DFT results

1. amorphous In-Ga oxide (In:Ga = 2:1), O atom (of a hydroxyl; neighbours In at 2.20 Å (which has 6 O), In at 2.20 Å (7 O), In at 2.48 Å (6 O); H at 0.989 Å; 0.99 Å from the defect) at interstitial H (charge +1; as a hydroxyl; nearest metals In at 2.5 Å, In at 2.6 Å, Ga at 2.6 Å, In at 3.0 Å and In at 3.3 Å): r²SCAN (remark: not checked against measurements; a learned potential made the glass; without the cell's charged background, about 0.2 eV higher per unit of positive charge; with the core hole its sign may differ) initial-state oxygen 1s core-electron binding energy minus its mean value in the film without defects 0.71 eV, O 1s binding energy shift in the initial-state approximation, relative to the same atom without the defect 1.11 eV
2. glassy Ga₂O₃, O atom (bonded to 3 Ga; 2.88 Å from the defect) at interstitial H (charge +1; as a hydroxyl; nearest metals Ga at 2.3 Å, Ga at 2.6 Å, Ga at 2.7 Å, Ga at 2.7 Å and Ga at 2.9 Å): r²SCAN (remark: not checked against measurements; a learned potential made the glass; without the cell's charged background, about 0.2 eV higher per unit of positive charge; with the core hole its sign may differ) initial-state oxygen 1s core-electron binding energy minus its mean value in the film without defects 0.04 eV, O 1s binding energy shift in the initial-state approximation, relative to the same atom without the defect 0.38 eV
3. amorphous In-Ga-Zn-O (In:Ga:Zn = 1:3:6), O atom (bonded to 2 Ga and 1 Zn; 3.75 Å from the defect) at an O vacancy holding one H (charge +1; as H on metal; the missing O was bonded to 4 Zn; nearest metals Zn at 2.0 Å, Zn at 2.0 Å, Zn at 2.9 Å, Zn at 2.9 Å and Zn at 3.3 Å): r²SCAN (remark: not checked against measurements; a learned potential made the glass; without the cell's charged background, about 0.2 eV higher per unit of positive charge; with the core hole its sign may differ) initial-state oxygen 1s core-electron binding energy minus its mean value in the film without defects 0.49 eV, O 1s binding energy shift in the initial-state approximation, relative to the same atom without the defect 0.07 eV
4. low-density non-crystalline InGaZnO₄ (mass density 5.24 g/cm³), O atom (bonded to 1 In and 2 Ga; to 1 In, 1 Ga and 1 Zn without the defect; 2.75 Å from the defect) at an O vacancy with one H 2.5 Å away (charge -1; as H on metal; the missing O was bonded to 1 In and 2 Zn; the metals nearest to the vacant site are Zn at 1.2 Å, In at 1.9 Å, Zn at 2.8 Å, Ga at 3.1 Å and Ga at 3.4 Å): r²SCAN (remark: not checked against measurements; a learned potential made the glass; metals trap two of the electrons, and in HSE06 such forms are almost never as stable as charge +1; without the cell's charged background, about 0.2 eV higher per unit of positive charge; with the core hole its sign may differ) initial-state oxygen 1s core-electron binding energy minus its mean value in the film without defects -0.50 eV, O 1s binding energy shift in the initial-state approximation, relative to the same atom without the defect -0.56 eV